Calculated properties

- vacancy on the Ga site near the interface of SiO$_2$ on both polar surfaces of Al$_{0.25}$Ga$_{0.75}$N, 5.8 Å into the Al0.25Ga0.75N from interface 1, the metal face, (0001), of Al0.25Ga0.75N against SiO2, at a site bonded to 4 N: HISS (remark: one site in one model; the defect moves or rebonds away from this site; includes a wider rearrangement of the stack; not converged with the cell's size; an unsure charge correction; a broken-symmetry spin state; the same calculation in HSE06 missed its lab check) effective electron correlation energy, U_eff, of the defect in charge state +2 -1.25 eV